Computed values

We ran PBEsol on r2SCAN+rVV10 geometries on rock-salt MgO with 4 Be for Mg in 16 formula units (one quasi-random cell, (111) film clamped to the lattice of TiN, space group P1, pseudocubic axes a ≤ b ≤ c) (remark: this method missed its lab check; for one orientation of the dopants) and found that its optical relative permittivity parallel to a is 3.18, its ε_∞ along b is 3.19 and its ε^∞_cc is 3.18.
We ran PBEsol on r2SCAN+rVV10 geometries on a rocksalt-structured MgO/BeO superlattice with (001) interfaces (4 and 2 cation planes in turn, stress-free, space group Pmn21, pseudocubic axes a ≤ b) (remark: this method missed its lab check; the rock-salt cell is probably only metastable) and found that its optical relative permittivity parallel to a is 3.22, its ε_∞ along b is 3.22 and its ε^∞_cc is 3.24.
When perovskite SrTiO3 with 1 In for Ti and 1 F for O in 8 formula units (lowest arrangement found, stress-free, space group P1, pseudocubic axes a ≤ b ≤ c) is calculated with PBEsol on r2SCAN+rVV10 geometries (remark: this method missed its lab check), the optical relative permittivity parallel to a is 5.62, the ε_∞ along b is 5.66 and the ε^∞_cc is 5.37.
When Ruddlesden-Popper Sr3Ti2O7 with 2 La for Sr and 2 Sc for Ti in 2 formula units (lowest arrangement found, stress-free, space group P-1, the ideal Ruddlesden-Popper cell's axes a ≤ b) is calculated with GGA-PBEsol (remark: the same calculation in PBEsol on the r2SCAN+rVV10 structure missed its lab check), the optical relative permittivity parallel to a is 4.96, the ε_∞ along b is 5.02 and the ε^∞_cc is 4.95.
When strontium-doped TiO2 anatase with interstitial hydrogen (1 Sr in place of Ti and 2 H_int in 16 formula units) (relaxed to zero stress, lowest-energy configuration sampled, SG C2, axes as in ideal anatase, a ≤ b) is calculated with GGA-PBEsol (remark: the same calculation in PBEsol on the r2SCAN+rVV10 structure missed its lab check), the optical relative permittivity parallel to a is 6.28, the ε_∞ along b is 6.28 and the ε^∞_cc is 5.81.
When rock-salt-structured MgO with Mg-site Be substitution (1 in 16 f.u.) ((111) film at +1% biaxial strain, space group Cm, pseudocubic axes a ≤ b ≤ c) is calculated with GGA-PBEsol (remark: the same calculation in PBEsol on the r2SCAN+rVV10 structure missed its lab check), the optical relative permittivity parallel to a is 3.21, the ε_∞ along b is 3.22 and the ε^∞_cc is 3.22.
We ran GGA-PBEsol on perovskite-structured SrHfO3 (biaxially strained (110) film, ε = 0%, space group P-1, pseudo-cubic frame with a ≤ b) (remark: the same calculation in PBEsol on the r2SCAN+rVV10 structure missed its lab check) and found that its optical relative permittivity parallel to a is 4.42, its ε_∞ along b is 4.45 and its ε^∞_cc is 4.45.
We ran DFT-LDA on TiO2 (anatase, 8 f.u. cell, 1 Zr in place of Ti) (stress-free P-42m crystal, ideal anatase frame, a no longer than b) (remark: the same calculation in PBEsol on the r2SCAN+rVV10 structure missed its lab check) and found that its optical relative permittivity parallel to a is 6.58, its ε_∞ along b is 6.58 and its ε^∞_cc is 5.95.
When TiO2 with a rutile-type crystal structure ((100) film strained 50% of the way to the lattice of IrO2, space group P42nm, the ideal rutile cell's axes) is calculated with DFT-LDA (remark: the same calculation in PBEsol on the r2SCAN+rVV10 structure missed its lab check; functionals give different space groups), the optical relative permittivity parallel to a is 7.61, the ε_∞ along b is 7.59 and the ε^∞_cc is 8.42.
We ran GGA-PBEsol on the 12-formula-unit anatase TiO2 cell containing 2 Gd_Ti and 1 oxygen vacancy (V_O) (relaxed to zero stress, lowest-energy configuration sampled, SG P1, axes as in ideal anatase, a ≤ b) (remark: the same calculation in PBEsol on the r2SCAN+rVV10 structure missed its lab check; the anatase cell is partly reconstructed) and found that its optical relative permittivity parallel to a is 5.97, its ε_∞ along b is 5.74 and its ε^∞_cc is 6.02.
We ran PBEsol on r2SCAN+rVV10 geometries on rutile-structured TiO2 with 2 gallium substituted for titanium and 1 missing oxygen atom per 8 formula units (most stable configuration found, (101)-oriented film pseudomorphic on MoO2, P1 symmetry, axes of the ideal rutile cell) (remark: this method missed its lab check; for one orientation of the dopants) and found that its optical relative permittivity parallel to a is 5.43, its ε_∞ along b is 5.89 and its ε^∞_cc is 6.75.
We ran DFT-LDA on a superlattice of alternating (100) layers of anatase TiO2 and SnO2 (1 and 1 cation planes in turn, stress-free, space group Pmma, the ideal anatase cell's axes) (remark: the same calculation in PBEsol on the r2SCAN+rVV10 structure missed its lab check) and found that its optical relative permittivity parallel to a is 5.58, its ε_∞ along b is 5.11 and its ε^∞_cc is 5.03.
When rutile-phase TiO2 with 1 beryllium substituted for titanium and 1 interstitial beryllium for every 16 formula units (lowest-energy configuration found, zero stress, space group C2/m, axes of the ideal rutile cell with a ≤ b) is calculated with PBEsol on r2SCAN+rVV10 geometries (remark: this method missed its lab check; the rutile cell is partly reconstructed; the rutile cell can't hold a distortion that may lower it), the optical relative permittivity parallel to a is 6.68, the ε_∞ along b is 6.95 and the ε^∞_cc is 7.87.
When a CaTiO3-based perovskite alloy with 1 La on the Ca sublattice and 1 Al on the Ti sublattice per 8 formula units (one special quasirandom structure, stress-free, space group P1, pseudo-cubic axes ordered a ≤ b ≤ c) is calculated with PBEsol on r2SCAN+rVV10 geometries (remark: this method missed its lab check), the optical relative permittivity parallel to a is 5.95, the ε_∞ along b is 6.00 and the ε^∞_cc is 5.96.
When rutile TiO2 with 2 W for Ti and 1 Ti vacancy in 8 formula units (lowest arrangement found, stress-free, space group C2/m, the ideal rutile cell's axes a ≤ b) is calculated with DFT-LDA (remark: the same calculation in PBEsol on the r2SCAN+rVV10 structure missed its lab check), the optical relative permittivity parallel to a is 6.92, the ε_∞ along b is 6.92 and the ε^∞_cc is 7.17.
When the anatase polymorph of TiO2 (pseudomorphic (100) layer, biaxial strain ε_∥ = 0%, I41/amd, indexed on the ideal anatase cell) is calculated with PBEsol on r2SCAN+rVV10 geometries (remark: this method missed its lab check), the optical relative permittivity parallel to a is 6.88, the ε_∞ along b is 6.88 and the ε^∞_cc is 6.29.